Simulation summary

At the r2SCAN+rVV10 level, a free-standing (110) slab of polar orthorhombic (Pca21) ZrO₂ with 8 cation layers (P ∥ c, 1 H₂O(ads) per face, 37 Å² cell) (remark: not checked against measurements) shows an average nearest-neighbour bond length in cation plane 1 counted inwards from the surface (mean of upper and lower faces) of 2.104 Å, an average nearest-neighbour bond length in cation plane 2 counted inwards from the surface (mean of upper and lower faces) of 2.140 Å, an average nearest-neighbour bond length in cation plane 3 counted inwards from the surface (mean of upper and lower faces) of 2.143 Å and an average nearest-neighbour bond length in cation plane 4 counted inwards from the surface (mean of upper and lower faces) of 2.146 Å.

At the r2SCAN ΔSCF on r2SCAN+rVV10 geometries level, a C atom (in C3H8Si; bonded to 2 H and Si) of the adsorbed product of the step O-SiMe3* + H → O-SiMe2(CH2)* + H2 (earlier: SiMe3(NMe2) binds at O-H and loses NMe2 as HNMe2) on α-cristobalite SiO2(101) with 4.9 single silanols per nm² (coverage 0.61 per nm²) (remark: not checked against measurements; the product may have lower forms; about the mean of a spin-split line) shows a C 1s core-level shift in the initial-state approximation, referenced to C bonded to 3 H and Si in gaseous Me3SiNMe2 of 1.31 eV.

According to RPBE, Al substituting for Co in CaF2-type cobalt disilicide (remark: not checked against measurements) has a principal value of the isotropic elastic dipole tensor, P (positive = expansive) of 11.8 eV.

At the HSE06 on r2SCAN geometries level, an O atom (bonded to 2 In and 2 Zn; to 2 In and 1 Zn without the defect; 3.00 Å from the defect) at interstitial H (charge -1; as H on metal; nearest metals In at 1.9 Å, Zn at 2.1 Å, Ga at 2.1 Å, Zn at 2.3 Å and In at 3.1 Å) in a-InGaZnO₄ (remark: such values missed their lab check; a learned potential made the glass; usually not the lowest form at this charge) shows a ¹⁷O quadrupolar coupling constant C_Q of 2.79 MHz.

According to r2SCAN + T-matrix and Boltzmann transport, interstitial Fe in wurtzite AlN [P63mc] (charge +1, 3 unpaired electrons, no free-carrier scattering, averaged over directions) (remark: this method missed its lab check on dopants that give free carriers; the defect's scattering is probably a little low; leaves out scattering by the defect's spin or reorientation) has a critical defect concentration for a 10% drop in κL at 300 K of 4.6e+18 cm⁻³ and a critical defect concentration for a 50% drop in κL at 300 K of 6.7e+19 cm⁻³.

At the ωB97M-V//r2SCAN+rVV10 level, the reaction GeH4(g) + H* → GeH3* + H2(g) (exchange with a surface group; the molecule's Ge atom gives one of its own H atoms to the leaving group, and takes the surface's) at a surface Si atom that is rebonded to a step on H-covered Si(001)-2×1 with rebonded SB steps (cell cross-section 4.73 nm² parallel to the surface) (remark: not checked against measurements) shows a pre-reaction adsorption energy, negative when bound of -0.28 eV, an energy of the separated products relative to the separated reactants of -0.24 eV, a reaction energy ΔE, separated reactants → adsorbed products (before desorption) of -0.25 eV and a ΔE_des of the gaseous product of 0.00 eV.

According to r2SCAN+rVV10, one He atom in amorphous Si3N4 (at one cell's bottleneck, in a ring of 4 Si and 4 N atoms, centred 1.75 Å from the nearest atom of the undisturbed glass, closest contact He to N 1.98 Å, at the transition state) (remark: a learned potential made the glass) has a He Bader charge of -0.07 e, a maximum displacement d_max of any glass atom of 0.26 Å and a distortion energy of the glass matrix of 0.33 eV.

At the HSE06 + Boltzmann transport with a constant mean free path level, strontium subnitride (Sr₂N) [#166] (relaxed using the r2SCAN functional) (remark: not checked against measurements; without dispersion, so weakly bound layers or chains may lie too far apart) shows a Δρ⊥/ρ0 (orbital, averaged over three axes, Bλ = 100 T·nm) of 0.19 %, a Δρ⊥/ρ0 (orbital, averaged over three axes, Bλ = 1000 T·nm) of 15 %, an orbital magnetoresistance with field parallel to current (average of three axes, B times mean free path = 100 T nm) of 0.16 % and an orbital magnetoresistance with field parallel to current (average of three axes, B times mean free path = 1000 T nm) of 14 %.

At the rev-vdW-DF2 level, decomposition of adsorbed CH₂C(CH₂)N to adsorbed CH₂CN and adsorbed CH₂ on Ni/Si-terminated NiSi(111) (remark: the surface itself rearranges) shows a r‡(C–C), breaking bond of 2.09 Å, a ν_imag of the transition state (magnitude, slab frozen) of 237 1/cm, a net QTAIM charge on the adsorbate in the transition state of -2.50 e and an E_ZPE(TS) − E_ZPE(IS) of -0.10 eV.

According to ωB97M-V/SMD//B3LYP-D4, the wet-etch step in which H₃PO₄ in water breaks the Ga-O bond of the Ga₂O₃ cluster model Ga(OH)₂(H₂O)-OGa(OH)₂(H₂O) (extra explicit waters: 3, etchant: 1 M, path: new group binds to the metal first) (remark: this method missed its lab check; the metal has fewer neighbors than in many solids, so may react far more easily than its film; the metal may hold too few waters; ωB97M-V's barriers on metals are below measured ones; forms with a further bridge, which can be much lower, were left out) has an activation free energy at 25 °C (largest rise from the reactants or any earlier minimum) of 35.1 kJ mol⁻¹ and a log10 k (Eyring, per bond, k in s⁻¹, 25 °C, 1 M etchant) of 6.6.

According to r2SCAN on HSE06 geometries, a Mo interstitial in baddeleyite-type hafnium oxide (charge +3, spin 1/2, about C1 symmetry, nucleus: O with 1 Mo at 2.03 Å and 3 Hf at 2.14 to 2.22 Å, 2.03 Å from the atom with the most spin) (remark: in a test radical the isotropic part was over 25% off the all-electron value) has a Fermi contact hyperfine coupling a_iso of ¹⁷O of -4.03 MHz and an axial component of the ¹⁷O hyperfine tensor, (A∥ − A_iso)/2 of -5.39 MHz.

At the r2SCAN+rVV10 level, tetrakis(ethylmethylamido)hafnium adsorbed on a full inhibitor layer of acetic acid (bound by AcOH → C2H3O2* + ½ H2; 6.7 per nm²), less one molecule per cell, on Cu (111), bare (cell footprint 1.48 nm²) shows a closest H···H contact between the adsorbed molecule and the inhibitor layer of 2.27 Å, a h(Hf) of the precursor above the uppermost heavy atom of the unperturbed layer of 3.8 Å and a q_Bader of the adsorbed molecule of 0.02 e.

According to HISS, an O vacancy in amorphous In-Ga-Zn oxide (In:Ga:Zn = 1:1:2) (mean over samples) (remark: a learned potential made the glass; not checked against measurements) has a macroscopic migration barrier, highest saddle on the easiest long-range path minus deepest-site energy, q = +2 of 1.53 eV.

According to HISS, a near-interface Si dangling bond backed by three N, Si₃N₄ on the polar faces of Al₀.₂₅Ga₀.₇₅N (5.1 Å into the amorphous Si3N4 from interface 2, the N face, (000-1), of Al0.25Ga0.75N against Si3N4, total charge 0, reaction: Si• + HF → Si-F + H) (remark: one path at one site in one model; the start was held apart, and is no minimum; the path dips below its start; not checked against measurements) has an energy of reaction (final minus initial state) of -0.43 eV.

At the HSE06 on r2SCAN geometries level, a Ga atom (bonded to 5 O; to 4 O without the defect; 3.92 Å from the defect) at interstitial H (charge -1; as H on metal; nearest metals Zn at 1.6 Å, Zn at 1.6 Å, Zn at 2.6 Å, Zn at 2.8 Å and Zn at 3.5 Å) in amorphous oxide of Ga and Zn in the atomic ratio 1:2 (remark: such values missed their lab check; a learned potential made the glass; usually not the lowest form at this charge; includes a lasting rearrangement of the glass) shows a C_Q (e²qQ/h) of ⁷¹Ga of 23.4 MHz.

At the r2SCAN+rVV10 level, the anatase polymorph of TiO₂ with 1 O-site vacancy and substitution of 1 Ti by Be per 16 formula units (stress-free P1 structure, lowest-energy arrangement identified) (remark: not checked against measurements) shows a mean titanium–ligand distance of 1.932 Å, an effective co-ordination number of titanium of 5.7, a mean beryllium–ligand distance of 1.563 Å and an effective co-ordination number of beryllium of 3.